DFT results

triclinic HfCu2Te3 (P-1, no. 2), substitutional Zn impurity at the Cu site (next to 1 Cu, 2 Hf and 4 Te), 1 in 8 | r²SCAN | theoretical ε(lowest unoccupied) − ε(highest occupied): 0.000 eV
Hf2Pt2AlSb (Fdd2), neutral Hf-on-Pt antisite, 24-atom cell | HSE06 | theoretical ε(lowest unoccupied) − ε(highest occupied): 0.000 eV
orthorhombic CoPd2Cs2S4 (Fmmm, no. 69), neutral Cs vacancy, 36-atom cell | HSE06 | theoretical ε(lowest unoccupied) − ε(highest occupied): 1.358 eV | net spin magnetic moment per cell: 5 μ_B | highest spin moment of any atom: 1.977 μ_B
cubic TlHgYMg (F-43m, no. 216), neutral antisite Tl on the Y sublattice, 32-atom cell | LDA | theoretical ε(lowest unoccupied) − ε(highest occupied): 0.000 eV
atokite (SnPd3), substitutional Hf impurity at the Pd site, 1 in 24 | r²SCAN | theoretical ε(lowest unoccupied) − ε(highest occupied): 0.000 eV
orthorhombic CdSiN2 (Pna21, no. 33), substitutional C impurity at the N site (site 2 of 2), 1 in 16 | HSE06 | theoretical ε(lowest unoccupied) − ε(highest occupied): 1.194 eV | net spin magnetic moment per cell: 1 μ_B | highest spin moment of any atom: 0.384 μ_B
triclinic Ga5In3P2As6 (P1, no. 1) | PBEsol | theoretical ε(lowest unoccupied) − ε(highest occupied): 0.031 eV
rutile SnO2 (P42/mnm), Li substituting for Sn, 1 in 8 | DD-r2SCANH | theoretical ε(lowest unoccupied) − ε(highest occupied): 0.970 eV
tetragonal BiSbOS2 (P4/nmm, no. 129), substitutional P impurity at the S site (1-fold site), 5% P | HSE06+D3(BJ) | theoretical ε(lowest unoccupied) − ε(highest occupied): 0.000 eV
rock-salt tin telluride | HSE06 | theoretical ε(lowest unoccupied) − ε(highest occupied): 0.134 eV
triclinic Hg7Se2Te5 (P1, no. 1), substitutional Sb impurity at the Hg site (site 5 of 7), 1 in 14 | LDA | theoretical ε(lowest unoccupied) − ε(highest occupied): 0.000 eV
Mg2CuAs2O8 (P-1), neutral O vacancy (site 4 of 4), 26-atom cell | DD-r2SCANH | theoretical ε(lowest unoccupied) − ε(highest occupied): 4.978 eV | net spin magnetic moment per cell: 2 μ_B | highest spin moment of any atom: 0.807 μ_B
Ba3Zr2PbO9 (P-3m1), Ta substituting for Zr, 1 in 6 | DD-RSH-CAM | theoretical ε(lowest unoccupied) − ε(highest occupied): 0.000 eV | net spin magnetic moment per cell: 1 μ_B | highest spin moment of any atom: 0.079 μ_B
triclinic Ga6InAsSb6 (P1, no. 1), neutral Ga vacancy (site 3 of 6), 42-atom cell | PBEsol (remark: doubtful: the moment doesn't fit the electron count, so bands are partly filled on this k-mesh) | theoretical ε(lowest unoccupied) − ε(highest occupied): 0.000 eV
LiNbO3-type zinc metagermanate (R3c, no. 161), substitutional In impurity at the Ge site, 1 in 8 | HSE06 | theoretical ε(lowest unoccupied) − ε(highest occupied): 0.000 eV
triclinic W2CuCaO8 (P-1, no. 2), neutral antisite Cu on the W sublattice, 36-atom cell | HSEsol | theoretical ε(lowest unoccupied) − ε(highest occupied): 1.805 eV | net spin magnetic moment per cell: 4 μ_B | highest spin moment of any atom: 0.876 μ_B
orthorhombic Si2GeSn (Ama2, no. 40), substitutional P impurity at the Ge site, 1 in 8 | HSE06 | theoretical ε(lowest unoccupied) − ε(highest occupied): 0.000 eV
trigonal Fe2CaBa3O9 (P-3m1, no. 164), neutral Fe vacancy, 30-atom cell | PBEsol | theoretical ε(lowest unoccupied) − ε(highest occupied): 0.000 eV
monoclinic arsenic telluride, substitutional Nb impurity at the As site (3-fold site), 1 in 12 | HSE06+D3(BJ) (remark: doubtful: the moment doesn't fit the electron count, so bands are partly filled on this k-mesh) | theoretical ε(lowest unoccupied) − ε(highest occupied): 0.000 eV | net spin magnetic moment per cell: 1.25 μ_B | highest spin moment of any atom: 0.823 μ_B
hexagonal InGaO3 (P63/mmc), Te substituting for Ga, 12.5% Te | HSE06 | theoretical ε(lowest unoccupied) − ε(highest occupied): 0.000 eV
tetragonal HgBeS2 (I-42d, no. 122), substitutional Ag impurity at the Be site, 1 in 8 | HSE06 | theoretical ε(lowest unoccupied) − ε(highest occupied): 0.000 eV
orthorhombic beryllium silicon nitride (Pna21, no. 33), substitutional Ir impurity at the Be site, 1 in 8 | MS1 | theoretical ε(lowest unoccupied) − ε(highest occupied): 0.687 eV
monoclinic Hg4Cd4S5Te3 (Pm, no. 6) | HSE03 | theoretical ε(lowest unoccupied) − ε(highest occupied): 0.000 eV
cubic gallium phosphide, substitutional Ta impurity at the Ga site, 1 in 16 | HSE06 | theoretical ε(lowest unoccupied) − ε(highest occupied): 1.175 eV | net spin magnetic moment per cell: 2 μ_B | highest spin moment of any atom: 1.134 μ_B